A Be_Ni center in Ni2SiO4 [Fd-3m] (12.5% Be) was studied in PBEsol+DMFT, where its largest lasting moment of a d shell in the paramagnet equals 1.881 μB and its largest instantaneous moment of a d shell equals 1.913 μB.
TaCo2Al [Fm-3m] was studied in PBEsol+DMFT, where its largest lasting moment of a d shell in the paramagnet equals 0.485 μB, its largest instantaneous moment of a d shell equals 1.449 μB and its mass enhancement of the quasiparticles equals 1.861.
CrFe2Pt9 [P4/mmm] was studied in PBEsol+DMFT, where its largest lasting moment of a d shell in the paramagnet equals 3.370 μB and its largest instantaneous moment of a d shell equals 3.651 μB.
A Zn_Fe center in TaFePt2 [P4/mmm] (1 in 8) was studied in PBEsol+DMFT, where its largest lasting moment of a d shell in the paramagnet equals 0.734 μB and its largest instantaneous moment of a d shell equals 1.919 μB.
A V_Cr[0] center in Mn2Cr3GaS8 [R-3m] (28-atom cell) was studied in PBEsol+DMFT, where its largest lasting moment of a d shell in the paramagnet equals 4.465 μB and its largest instantaneous moment of a d shell equals 4.532 μB.
As substituting for Si in Mn2AlSi [P4/mmm] (1 in 8) was studied in PBEsol+DMFT, where its largest lasting moment of a d shell in the paramagnet equals 0.966 μB and its largest instantaneous moment of a d shell equals 2.100 μB.
A V_Co[0] center in RuCoNiAl [I-4m2] (32-atom cell) was studied in PBEsol+DMFT, where its largest lasting moment of a d shell in the paramagnet equals 0.992 μB and its largest instantaneous moment of a d shell equals 1.657 μB.
Within PBEsol+DMFT, the (11-20) face of HfNi2As2 [P-3m1] (7.9 Å film) is found to have a largest lasting moment of a d shell in the paramagnet of 0.123 μB, a largest instantaneous moment of a d shell of 1.008 μB and a mass enhancement of the quasiparticles of 1.302.